1. NiAl in Pm-3m, No. 221, vacancy-assisted Pd migration, on Al's site, paired with a vacancy of Al: optB86b-vdW on r2SCAN geometries (remark: the same calculation in r2SCAN missed its lab check; an upper bound) activation energy of diffusion at a fixed vacancy concentration 1.85 eV